compound	space group	system	theory	K_0 [GPa]
CaRe2B6	Immm	-	GGA-PBE	242
Li2YbPb	Fm-3m	-	r²SCAN	34
SnCdAg2Se4	No. 31	spin-restricted	r2SCAN+rVV10	50
SnOs4ReHf4	No. 166	-	r²SCAN	233
Cu3LiBr3Cl	No. 160	-	r2SCAN+rVV10	43
NiPdSi2	P4/nmm	no spin	r²SCAN	173
ThMnSe3	No. 63	-	r²SCAN	71
SnRhCsO4	No. 59	-	r2SCAN+rVV10	79
BiK2Cs	No. 225	-	r2SCAN+rVV10	14
AuRbO2	No. 63	-	r2SCAN+rVV10	35
Be3SrO4	No. 190	-	r2SCAN+rVV10	150
KNaLi2O2	P4/nmm	-	r²SCAN	46